[r2SCAN] Ti2TaIr [Ama2]: second-order elastic constant C11 = 347 GPa, second-order elastic constant C12 = 128 GPa, second-order elastic constant C13 = 131 GPa, second-order elastic constant C22 = 311 GPa, second-order elastic constant C23 = 181 GPa, second-order elastic constant C33 = 310 GPa
[r2SCAN] tetragonal FeCr2V3 [P4/mmm, #123]: second-order elastic constant C11 = 291 GPa, second-order elastic constant C12 = 53.7 GPa, second-order elastic constant C13 = 49.3 GPa, second-order elastic constant C33 = 314 GPa, second-order elastic constant C44 = 67.2 GPa, second-order elastic constant C66 = 68.4 GPa
[r2SCAN] tetragonal AlIrSr [P4/nmm, #129]: second-order elastic constant C11 = 121 GPa, second-order elastic constant C12 = 35.7 GPa, second-order elastic constant C13 = 43.7 GPa, second-order elastic constant C33 = 54.4 GPa, second-order elastic constant C44 = 35.9 GPa, second-order elastic constant C66 = 23.5 GPa
[r2SCAN] SrHfSiO5 [C2/c]: second-order elastic constant C11 = 193 GPa, second-order elastic constant C12 = 71.2 GPa, second-order elastic constant C13 = 61.0 GPa, second-order elastic constant C22 = 319 GPa, second-order elastic constant C23 = 90.2 GPa, second-order elastic constant C33 = 208 GPa
[r2SCAN] Zr3Ni3PdAs4 [Pm]: second-order elastic constant C44 = 74.1 GPa, second-order elastic constant C55 = 57.4 GPa, second-order elastic constant C66 = 74.4 GPa, second-order elastic constant C15 = 0.1 GPa, second-order elastic constant C25 = 0.4 GPa, second-order elastic constant C35 = -17.6 GPa
[r2SCAN] Li2US3 [C2/m]: second-order elastic constant C46 = -4.7 GPa
[r2SCAN] Pd3Ag2Sn [Cmmm]: second-order elastic constant C11 = 181 GPa, second-order elastic constant C12 = 94.6 GPa, second-order elastic constant C13 = 118 GPa, second-order elastic constant C22 = 178 GPa, second-order elastic constant C23 = 133 GPa, second-order elastic constant C33 = 176 GPa
[r2SCAN+rVV10] triclinic C10H6N2O4 [P-1, #2]: second-order elastic constant C11 = 16.7 GPa, second-order elastic constant C12 = 10.6 GPa, second-order elastic constant C13 = 9.9 GPa, second-order elastic constant C22 = 33.2 GPa, second-order elastic constant C23 = 8.0 GPa, second-order elastic constant C33 = 31.2 GPa
[r2SCAN] LuBiO4 [P21/c] (remark: elastically unstable): second-order elastic constant C46 = 6.8 GPa
[r2SCAN] tetragonal Al5Ni2V [I4/mmm, #139]: second-order elastic constant C11 = 258 GPa, second-order elastic constant C12 = 66.1 GPa, second-order elastic constant C13 = 111 GPa, second-order elastic constant C33 = 218 GPa, second-order elastic constant C44 = 114 GPa, second-order elastic constant C66 = 92.9 GPa
[r2SCAN] monoclinic NbGa4O8 [C2/m, #12]: second-order elastic constant C44 = 60.3 GPa, second-order elastic constant C55 = 65.8 GPa, second-order elastic constant C66 = 97.4 GPa, second-order elastic constant C15 = -29.0 GPa, second-order elastic constant C25 = -30.0 GPa, second-order elastic constant C35 = -20.1 GPa
[r2SCAN] monoclinic Sn5Ga2Au4 [C2/m, #12]: second-order elastic constant C46 = -11.4 GPa